Crystal  Space group  Case  Functional  Result
NbSi<sub>3</sub>C<sub>2</sub>Ge<sub>2</sub>  P-4m2, No. 115  -  OFR2  formation energy 0.13 eV/atom
CuZnInSe<sub>3</sub>  Cm, No. 8  -  r2SCAN  shear modulus (Hill average) 25.36 GPa; Young's modulus (Hill average) 67.01 GPa; Poisson's ratio (Hill average) 0.321; longitudinal speed of sound in a polycrystal 4.161 km/s; transverse speed of sound in a polycrystal 2.136 km/s
WTa<sub>3</sub>Se<sub>8</sub>  P-6m2, No. 187  -  rev-vdW-DF2  formation energy -0.73 eV/atom
AuCl3  P21/c  -1% uniaxial strain along [100]  GW (G₀W₀@r2SCAN)  theoretical smallest direct gap 3.674 eV